First-principles data

Ca1 Cs2 O2 [P$\bar{3}$m1, trigonal]; PBEsol; volume per atom: 23.2 Å³ per atom
Al1 Ga2 Ni2 [P$\bar{3}$m1, trigonal]; optB86b-vdW; volume per atom: 13.7 Å³ per atom